First-principles data

When a Zn atom (bonded to 4 O; 3.58 Å from the defect) at an O vacancy holding two H (charge +2; as one H on metal and a hydroxyl; the missing O was bonded to 2 In and 2 Zn; nearest metals Zn at 1.9 Å, In at 2.4 Å, Zn at 2.7 Å, In at 2.7 Å and Zn at 3.1 Å) in amorphous In-Zn oxide (In:Zn = 1:2) is calculated with HSE06 on r2SCAN geometries (remark: such values missed their lab check; a learned potential made the glass), the ⁶⁷Zn NMR quadrupolar coupling parameter C_Q is 25.9 MHz.

We ran LAK on r2SCAN geometries on a Zn atom (bonded to 4 O; 2.88 Å from the defect) at interstitial H (charge -1; as a hydroxyl; nearest metals Zn at 2.4 Å, Zn at 2.5 Å, Zn at 2.7 Å, Zn at 2.8 Å and In at 2.8 Å) in amorphous In-Zn-O with In:Zn = 1:5 (remark: such values missed their lab check; a learned potential made the glass; it may ionize in a larger cell; metals trap two of the electrons, and in HSE06 such forms are almost never as stable as charge +1; includes a lasting rearrangement of the glass) and found that its ⁶⁷Zn NMR quadrupolar coupling parameter C_Q is 18.1 MHz.

When a Zn atom (neighbours O at 1.86, 1.94, 1.97 and 2.06 Å; nearest metal In at 2.96 Å; 2.44 Å from the defect) at interstitial H (charge +1; as a hydroxyl; nearest metals Zn at 2.4 Å, Zn at 2.4 Å, Zn at 2.6 Å, Zn at 2.6 Å and In at 2.6 Å) in amorphous In-Zn-O with In:Zn = 1:3 is calculated with LAK on r2SCAN geometries (remark: such values missed their lab check; a learned potential made the glass), the ⁶⁷Zn NMR quadrupolar coupling parameter C_Q is 25.3 MHz and the asymmetry parameter of the nuclear quadrupole interaction is 0.67.

When a Zn atom (bonded to 3 O and 1 H; to 4 O without the defect; 2.05 Å from the defect) at an O vacancy holding two H (charge +2; as one H on metal and a hydroxyl; the missing O was bonded to 1 Ga and 2 Zn; nearest metals Ga at 1.7 Å, Zn at 2.1 Å, Zn at 2.1 Å, Zn at 2.9 Å and Zn at 3.8 Å) in amorphous Ga-Zn-O with Ga:Zn = 1:1 is calculated with r2SCAN meta-GGA (remark: such values missed their lab check; a learned potential made the glass), the ⁶⁷Zn NMR quadrupolar coupling parameter C_Q is -31.6 MHz and the asymmetry parameter of the nuclear quadrupole interaction is 0.87.

We ran LAK on r2SCAN geometries on a Zn atom (bonded to 4 O; 3.63 Å from the defect) at an O vacancy (charge 0; the missing O was bonded to 1 Ga and 2 Zn; nearest metals Ga at 1.5 Å, Zn at 1.5 Å, Zn at 1.9 Å, Ga at 3.0 Å and Zn at 3.3 Å) in amorphous Ga-Zn-O with Ga:Zn = 1:2 (remark: such values missed their lab check; a learned potential made the glass) and found that its ⁶⁷Zn NMR quadrupolar coupling parameter C_Q is 25.8 MHz.

When a Zn atom (bonded to 3 O; 3.52 Å from the defect) at an O vacancy holding two H (charge +2; as one H on metal and a hydroxyl; the missing O was bonded to 4 Zn; nearest metals Zn at 1.9 Å, Zn at 1.9 Å, Zn at 2.3 Å, Zn at 2.9 Å and Zn at 3.1 Å) in amorphous Ga-Zn-O with Ga:Zn = 1:5 is calculated with r2SCAN meta-GGA (remark: such values missed their lab check; a learned potential made the glass), the ⁶⁷Zn NMR quadrupolar coupling parameter C_Q is 52.2 MHz and the asymmetry parameter of the nuclear quadrupole interaction is 0.27.

We ran HSE06 on r2SCAN geometries on a Zn atom (bonded to 4 O at 1.91 to 2.01 Å) in In-Ga-Zn oxide (amorphous, 1:3:6 metal atomic ratio) (sample 7, generated by quenching, no defect introduced) (remark: such values missed their lab check; a learned potential made the glass) and found that its ⁶⁷Zn NMR quadrupolar coupling parameter C_Q is -15.9 MHz.